formula & symmetry & functional & average volume per atom [A^3/atom] \\
\hline
Ti₆AuAs₂ & P-62m & r2SCAN & 16.6 \\